When brittle cleavage along a (111) sheet of Mn solutes occupying Al lattice sites in aluminum (Al) (Fm3̄m) (Mn coverage 3.63 atoms nm⁻² or 1 per 4 primitive 1×1 cells, no net cell charge, cleavage through a 2.30 Å interlayer gap) is calculated with DFT-r2SCAN, the rigid decohesion energy at an opening of 2.2 Å is 1.790 J/m^2 and the unrelaxed cleavage energy at full separation is 1.995 J/m^2.
We ran PBEsol + defect scattering theory on Ta_Si in tantalum disilicide (TaSi₂) (P6₂22) (remark: not checked against measurements) and found that its direction-averaged residual resistivity per atomic percent in the dilute limit is 55.2 μΩ cm per at.%.
When an O atom (bonded to 2 Ga; to 2 Ga and 1 Zn without the defect; 2.39 Å from the defect) at interstitial H (charge +1; as a hydroxyl; nearest metals Zn at 2.5 Å, In at 2.7 Å, Ga at 3.2 Å, Ga at 3.4 Å and Zn at 3.5 Å) in low-density a-InGaZnO₄ (ρ = 5.24 g/cm³) is calculated with HSE06 on r²SCAN geometries (remark: such values missed their lab check; a learned potential made the glass), the oxygen-17 quadrupolar coupling C_Q is -5.05 MHz.
We ran DFT-HSE06 on O vacancy with added S near the amorphous SiO₂/amorphous InGaZnO₄ interface (within non-crystalline InGaZnO₄, 0.8 Å from interface no. 1) (remark: one site in one model; a lower structure may be missing; includes a wider rearrangement of the stack; an unsure charge correction; not checked against measurements) and found that its binding energy of S relative to a free S atom (positive if bound), Fermi level at the VBM of amorphous InGaZnO₄ is 5.64 eV and its E_bind of S (isolated-atom reference, positive = stable against loss of the atom), E_F at mid-gap of amorphous InGaZnO₄ is 3.02 eV.
When the reaction TaH3(Cp)* → TaH3* + (Cp)* on N-terminated ε-TaN(10-11) is calculated with optB88-vdW//rev-vdW-DF2 (remark: the same calculation in rev-vdW-DF2 missed its lab check; a much lower path may exist; DFT didn't follow the whole path), the activation energy from the adsorbed reactant is 1.77 eV.
We ran B3LYP-D4/C-PCM with no outer waters on [Sr(C₂O₄)(H₂O)₆](aq) (square antiprismatic, singlet, ligand bound by 2 carboxyl O; ligand, in any protonation state: oxalate) and found that its highest normal-mode frequency (harmonic) is 3850 cm⁻¹.
We ran scalar-relativistic r²SCAN on the neon–rubidium neutral-atom pair in isolation (lowest electronic state found, head-on collision, vs. center-of-mass energy) (remark: not checked against measurements) and found that its minimum approach distance at an energy of 1000 eV is 0.4567 Å and its minimum approach distance at an energy of 3000 eV is 0.2984 Å.
When the reaction Mo(CO)6 → Mo(CO)5* + CO at a full inhibitor layer of butanal (bound by butanal → C4H8O*; 0.9 per nm²) on amorphous Si₃N₄ surface with 4.3 NH₂ nm⁻² and 4.3 NH nm⁻² (1.16 nm² supercell, gas pressure 10 Pa) is calculated with transition-state theory on optB88-vdW//r²SCAN+rVV10 (remark: not checked against measurements; its edge-sharing tetrahedra may be unusually reactive; one patch of a glass that a learned potential made; the slab has a lower form; with estimated vibrations), the E_a(from adsorbed state, 250 °C) in the Arrhenius rate law is 1.08 eV, the log10 of the rate constant from the adsorbed state in s⁻¹ at 250 °C is 1.8, the log10 of the reverse rate constant in s⁻¹ at 250 °C is 6.1 and the lg of the reactive collision probability at the surface at 250 °C is -8.5.
When the reaction Ir(C2H4)2Cp(g) + 9/2 N2H4(g) → Ir(s) + 9 HCN(g) + 11 H2(g) is calculated with ωB97M(2) with measured sublimation enthalpies (remark: the same calculation in ωB97M-V missed its lab check), the enthalpy of reaction at 298 K is 6.56 eV.
We ran LAK on r²SCAN geometries on an O atom (neighbours In at 2.08 Å (which has 6 O), In at 2.18 Å (6 O), In at 2.26 Å (6 O), In at 2.63 Å (5 O); 2.6 Å from the defect) at an O vacancy (charge 0; the missing O was bonded to 2 In and 1 Zn; nearest metals In at 1.7 Å, In at 1.9 Å, Zn at 2.1 Å, In at 3.4 Å and In at 3.5 Å) in amorphous In-Ga-Zn oxide (In:Ga:Zn = 10:1:1) (remark: such values missed their lab check; a learned potential made the glass; it may ionize in a larger cell) and found that its oxygen-17 quadrupolar coupling C_Q is 1.05 MHz and its electric-field-gradient (EFG) asymmetry η is 0.37.
When the reaction Al(C2H5)2(hfac)* → Al(C2H5)2* + hfac* on Al-terminated θ-CuAl2(001) (hfac: hexafluoroacetylacetonate) is calculated with RPBE//rev-vdW-DF2 (remark: this method puts whole depositions too far uphill; the surface itself rearranges), the reaction energy E_rxn, non-interacting separate adsorbates is 0.25 eV.
We ran HISS on a Ga vacancy near the interface of Al2O3 on GaN(0001) (interface 1: Ga-polar GaN(0001) against Al₂O₃, site 6.1 Å into GaN with 4 N neighbours) (remark: one site in one model; a metastable level in HSE06; the defect moves or rebonds away from this site; the same calculation in HSE06 missed its lab check) and found that its (+3/+2) charge transition level above the VBM of GaN is 1.50 eV.
We ran RPBE + transition-state theory with r²SCAN vibrations on yttrium monosilicide (YSi) (Cmcm) (0.2 at% Si above stoichiometry) (remark: the same calculation in r2SCAN missed its lab check on diffusion in compounds; a lower path may exist) and found that its diffusion activation energy Q of Si in the c direction at 300 °C (net atomic transport, not tracer) is 1.94 eV, its log10 D_Si (cm²/s) at 100 °C, ∥ c, net transport, not tracer is -31.9, its log10 D_Si (cm²/s) at 300 °C, ∥ c, net transport, not tracer is -22.9 and its log10 D_Si (cm²/s) at 400 °C, ∥ c, net transport, not tracer is -20.3.
We ran transition-state theory on HSE06-D3(BJ)//r²SCAN+rVV10 on SnCl4 adsorbed on (110) face of silicon in which every outermost atom carries one hydrogen atom (1.25 nm² supercell, gas pressure 10 Pa) (remark: not checked against measurements) and found that its log10(θ) at adsorption-desorption equilibrium for the intact molecule, 250 °C, reactions ignored is -8.2.
We ran DFT-r2SCAN on an ordered alloy formed by replacing 1 out of every 8 Al atoms with Ca in aluminum nitride (AlN) (P6₃mc) (wurtzite structure, neutral Al7CaN8 cell of symmetry Cm, in shear on (10-10) along [-12-10], other stresses relaxed) (remark: the cell distorts with no load, and only one orientation of that was followed) and found that its d(Al–N) of the most stretched bond at shear strain γ = 17.5% is 1.962 Å, its d(Al–N) of the most stretched bond at shear strain γ = 21% is 1.990 Å, its d(Al–N) of the most stretched bond at shear strain γ = 21.9% is 2.001 Å, its d(Al–N) of the most stretched bond at shear strain γ = 22.8% is 2.015 Å and its d(Al–N) of the most stretched bond at shear strain γ = 24.5% is 2.136 Å.
We ran r²SCAN ΔSCF on HSE06 geometries on a Si atom (bonded to 3 N at 1.81 to 1.82 Å and 1 C at 1.88 Å; 1.4 Å into the 4H-SiC from the interface at the C face (000-1) of 4H-SiC) in a stack of nitrided SiO2 on the polar faces of 4H-SiC (remark: atoms' shifts narrowly missed their lab check; one small model of the interface; the frozen core made Si's shifts 12% too large in test molecules) and found that its Si 2p XPS peak shift toward higher binding energy from the average position inside the 4H-SiC is 1.64 eV.
When gaseous Si(NH2) (name: amidosilicon) is calculated with binary-encounter-Bethe (BEB) theory on Hartree-Fock orbitals with an ωB97M-V threshold (remark: not checked against measurements), the total electron-impact ionization cross section at 50 eV is 6.70 Å², the total electron-impact ionization cross section at 70 eV is 6.64 Å², the total electron-impact ionization cross section at 100 eV is 6.14 Å², the total electron-impact ionization cross section at 200 eV is 4.57 Å², the total electron-impact ionization cross section at 500 eV is 2.56 Å² and the total electron-impact ionization cross section at 1000 eV is 1.53 Å².
We ran transition-state theory on rev-vdW-DF2//r²SCAN+rVV10 on the reaction [C4H7O2]* + Ru(EtCp)2 → EtCp* + [C4H7O2]Ru(EtCp) (Ru(EtCp)2 = bis(ethylcyclopentadienyl)ruthenium) at a full inhibitor layer of butanoic acid (bound by nPrCOOH + OH* → C4H7O2* + H2O; 3.4 per nm²) on non-crystalline SiO₂ with 4.1 surface OH groups per square nanometer (1.45 nm² supercell, gas pressure 10 Pa) (remark: not checked against measurements; a higher saddle may lie on the way; from a constrained structure, not a true saddle; one patch of a glass that a learned potential made; the slab has a lower form; with estimated vibrations) and found that its log10 of the rate constant from the adsorbed state in s⁻¹ at 250 °C is -27.6.
We ran r²SCAN+rVV10//rev-vdW-DF2 on H atom transfer from adsorbed CH₂NH₂ to the Si-terminated Mo₃Si(110) surface, leaving CHNH₂* (remark: not checked against measurements) and found that its reaction energy E_rxn, non-interacting separate adsorbates is 0.52 eV.
We ran r²SCAN+rVV10 on a polar o-phase (Pca21) Hf₀.₅Zr₀.₅O₂ (001) film with 6 layers of metal ions and vacuum on both sides (polar axis c, Hf and Zr in alternate planes, at +3% biaxial strain, with 1 × (OH⁻ added on the positive face and H⁺ added on the negative face) per 28 Å² cell) (remark: not checked against measurements) and found that its film-center polar displacement along the bulk polar direction divided by the bulk polar displacement is 125 %, its magnitude of the in-plane cation off-centering relative to the anions at the slab center is 0.015 Å and its polar displacement of cations relative to anions at the film center, toward the positive surface is 0.311 Å.
We ran HSE06 (partly with r²SCAN force constants) + T-matrix and Boltzmann transport on Pd_Si in 4H-silicon carbide (4H structure, defect on Si_h with net charge -1 and 3 unpaired electrons, carrier scattering not included, 1e20 defects per cm³) (remark: the same calculation in r2SCAN missed its lab check on dopants that give free carriers; leaves out scattering by the defect's spin or reorientation; from a small supercell, whose images affect the defect strongly) and found that its average phonon-defect scattering rate at 2 THz due to the mass difference only is 0.69 ns⁻¹, its average phonon-defect scattering rate at 3 THz due to the mass difference only is 5.1 ns⁻¹, its average phonon-defect scattering rate at 4 THz due to the mass difference only is 31 ns⁻¹, its average phonon-defect scattering rate at 6 THz due to the mass difference only is 360 ns⁻¹, its average phonon-defect scattering rate at 8 THz due to the mass difference only is 86 ns⁻¹ and its average phonon-defect scattering rate at 12 THz due to the mass difference only is 64 ns⁻¹.
We ran ωB97M-V//ωB97X-D3(BJ) on the gas-phase reaction Hf(N(CH3)2)3Cp + Si(NH2)4 → Hf(NHSi(NH2)3)(N(CH3)2)2Cp + HN(CH3)2 (second reactant: a molecular model of an amino group; surface modeled: silicon nitride) (remark: not checked against measurements; another of the model's groups binds in the highest saddle, which may lie too low) and found that its 298 K activation enthalpy for the singlet channel measured from the separated-reactant asymptote is -4.2 kJ mol⁻¹.
We ran scalar-relativistic r²SCAN on the potassium–tin neutral-atom pair in isolation (in the lowest electronic state located) and found that its energy of the highest occupied orbital at an internuclear distance of 0.6 Å is -3.00 eV, its energy of the highest occupied orbital at an internuclear distance of 0.7 Å is -3.66 eV, its energy of the highest occupied orbital at an internuclear distance of 0.8 Å is -3.10 eV, its energy of the highest occupied orbital at an internuclear distance of 0.9 Å is -2.50 eV, its energy of the highest occupied orbital at an internuclear distance of 1 Å is -3.36 eV and its energy of the highest occupied orbital at an internuclear distance of 1.1 Å is -3.28 eV.
We ran r²SCAN+rVV10 on monoclinic (P21/c) ZrO2 with Ca on 3.12% of the cation sites and compensating vacancies on 1.56% of the O sites (clamped to the polar phase's (001) plane at -2% biaxial strain, in its own lowest orientation, one quasi-random Zr31CaO63 cell) and found that its effective coordination number of calcium is 5.8, its mean Ca bond length is 2.254 Å, its effective coordination number of zirconium is 6.6, its mean Zr bond length is 2.120 Å, its effective coordination number of oxygen is 3.4 and its mean O bond length is 2.122 Å.